Computed values

## V3Ru4Si in R-3m, (01-18) surface
r2SCAN meta-GGA results
surface energy: 2.5 J m-2

## Bi2AgRbO4 in C2/m, #12
r2SCAN meta-GGA results
mean atomic volume: 21 A^3/atom

## VAs in P63/mmc, no spin
r2SCAN meta-GGA results
ρ: 6.92 g/cm3
cohesive energy: 4.30 eV/atom
N(E_F): 0.713 per eV per atom
experiment: VAs (Pnma): density 6.28 g/cm³

## AgCuCdSnSe4 in I-4
r2SCAN meta-GGA results
ρ: 5.69 g/cm3
energy above the convex hull of competing phases: 13 meV atom⁻¹
cohesive energy: 3.07 eV/atom

## Cu18Sc17InO36 in P-3m1
r2SCANh results
calculated bandgap: 3.4 eV

## In9Cu2Cs in P6/mmm, #191
r2SCAN+rVV10 results
bulk modulus B_0: 42 GPa

## Zn3Fe2 in I4/mmm, #139
r2SCAN meta-GGA results
calculated bandgap: 0.0 eV

## Lu2CTe in P63/mmc, #194
r2SCAN+rVV10 results
shear modulus of elasticity: 72 GPa
elastic modulus: 175 GPa